Computed values

- Fm-3m HfC(100)/Pnnm CuSe2(010): r2SCAN+rVV10 work of separation 1.06 J/m², shortest distance across 1.94 Å, contact potential -1.02 eV
- P6_3/mmc La(0001)/C2/c Lu2SiO5(10-1): r2SCAN+rVV10 (remark: this method failed a lab check: work of separation) work of separation 1.22 J/m²
- P2_1/m ZrSe3(001)/P3_121 GeO2(10-10): r2SCAN+rVV10 work of separation 0.231 J/m²
- TaSi2 on Ga2AsP(001): r2SCAN with HSE06 band edges (remark: this method failed a lab check: a barrier's change between two contacts on one III–V crystal; this method failed a lab check: a barrier's change between two nitrides or other such compounds on Si or Ge) electron barrier 0.943 eV, hole barrier 0.865 eV